the reaction TaF5* → TaF4* + F* on Al-terminated Al3Ta(110) precovered with 7.2 CH3 per nm², 1.4 nm² cell
functional: optB88-vdW//rev-vdW-DF2
remark: the same calculation in rev-vdW-DF2 missed its lab check on clean surfaces' barriers; the layer has a lower arrangement that the search missed; the saddle has no imaginary mode on a rigid slab; the layer rearranges into a lower form than its reference; any barrier to entering the layer is left out
saddle-point energy with respect to the gaseous reactant: -0.24 eV

reaction AlH(CH3)2* → Al(CH3)2* + H* on Al-terminated γ-TiAl(110) precovered with 8.8 Cl per nm², surface cell area 1.37 nm²
functional: RPBE//rev-vdW-DF2
remark: the layer has a lower arrangement that the search missed; the surface itself rearranges; counts from the reactant's rearranged layer; the top may be too high, as its layer is in a higher form than the reactant's; the search may have missed a lower arrangement of the layer; may include a further rebuilding of the surface; the layer is metastable; any barrier to entering the layer is left out
saddle-point energy with respect to the gaseous reactant: -0.09 eV

reaction SiH3N(CH3)2* → N(CH3)2* + SiH3* on Ni/Si-terminated NiSi(111) precovered with 1.9 (EtCp) per nm², surface cell area 1.54 nm²
functional: rev-vdW-DF2
remark: this method missed its lab check on clean surfaces' barriers; any barrier to entering the layer is left out
saddle-point energy with respect to the gaseous reactant: -0.47 eV

decomposition of surface-bound H$_{2}$ to 2 surface-bound hydrogen atoms on Ru(0001) already carrying 6.9 Cl per nm², surface cell area 1.02 nm²
functional: RPBE//rev-vdW-DF2
remark: any barrier to entering the layer is left out
saddle-point energy with respect to the gaseous reactant: 0.45 eV

the reaction CH3CH2OH* → CH3CH2O* + H* on Rh(111) precovered with 1.9 (MeCp) per nm², 1.57 nm² cell
functional: optB88-vdW//rev-vdW-DF2
remark: the same calculation in rev-vdW-DF2 missed its lab check on clean surfaces' barriers; any barrier to entering the layer is left out
saddle-point energy with respect to the gaseous reactant: -0.10 eV

SiH$_{3}$N(CH$_{3}$)$_{2}$* splitting into N(CH$_{3}$)$_{2}$* and SiH$_{3}$* on the (111) facet of C54-TiSi$_{2}$, Si-terminated, with 10.3 Cl per nm² preadsorbed, surface cell area 1.36 nm²
functional: RPBE//rev-vdW-DF2
remark: the layer has a lower arrangement that the search missed; the barrier may be too high, as the path starts above the reactants' lowest state; the surface itself rearranges; counts from the reactant's rearranged layer; the top may be too high, as its layer is in a higher form than the reactant's; may include a further rebuilding of the surface; DFT didn't follow the whole path
saddle-point energy with respect to the gaseous reactant: 3.90 eV

Si$_{2}$Cl$_{6}$* → SiCl$_{2}$SiCl$_{3}$* + Cl* on Co-precovered Co/Si-terminated CoSi(100) (20.5 Co/nm²), surface cell area 1.17 nm²
functional: r2SCAN+rVV10//rev-vdW-DF2
remark: the same calculation in rev-vdW-DF2 missed its lab check on clean surfaces' barriers; the energy of spin polarization is rev-vdW-DF2's; the slab's lower magnetic state isn't used; further bonds break past the saddle
saddle-point energy with respect to the gaseous reactant: -1.30 eV

dissociation of adsorbed Ru(CO)$_{4}$ into adsorbed Ru(CO)$_{3}$ and CO on Al-terminated RuAl(100) with 13.0 preadsorbed H atoms per nm², surface cell area 1.07 nm²
functional: r2SCAN+rVV10//rev-vdW-DF2
remark: the same calculation in rev-vdW-DF2 missed its lab check on clean surfaces' barriers; the saddle has no imaginary mode on a rigid slab; the layer rearranges into a higher form than its reference, and a lower one may exist
saddle-point energy with respect to the gaseous reactant: -3.14 eV
transition-state destabilisation relative to the clean surface, both energies referenced to the gas (positive = less stable): 0.01 eV

HF* → F* + H* on mixed Al/Ir-terminated IrAl(110), F-precovered at 11.7 per nm², surface cell area 1.02 nm²
functional: RPBE//rev-vdW-DF2
remark: the layer has a lower arrangement that the search missed; the surface itself rearranges; counts from the reactant's rearranged layer; the top may be too high, as its layer is in a higher form than the reactant's; may include a further rebuilding of the surface; any barrier to entering the layer is left out
saddle-point energy with respect to the gaseous reactant: 0.58 eV

reaction NiCp(NO)* → Ni(NO)* + (Cp)* on Al/Ni-terminated NiAl(110) precovered with 4.3 C2H5 per nm², surface cell area 0.94 nm²
functional: RPBE//rev-vdW-DF2
remark: the layer rearranges into a higher form than its reference, and a lower one may exist; a lower path may have been missed; only an estimate, as no saddle converged
saddle-point energy with respect to the gaseous reactant: 3.07 eV

reaction Cu(P(CH3)3)(acac)* → Cu(acac)* + P(CH3)3* on Al-terminated θ-CuAl2(001) precovered with 1.6 acac per nm², 1.83 nm² cell, acac: acetylacetonate
functional: r2SCAN+rVV10//rev-vdW-DF2
remark: the same calculation in rev-vdW-DF2 missed its lab check on clean surfaces' barriers; the saddle has no imaginary mode on a rigid slab; the surface itself rearranges; any barrier to entering the layer is left out
saddle-point energy with respect to the gaseous reactant: -3.15 eV

*SiH$_{3}$F → *SiH$_{2}$F + *H on the Co/Si-terminated CoSi$_{2}$(110) facet
functional: optB88-vdW//rev-vdW-DF2
remark: the same calculation in rev-vdW-DF2 missed its lab check; it probably has a faster way to split; a reactant or product has no intact minimum
saddle-point energy with respect to the gaseous reactant: 0.11 eV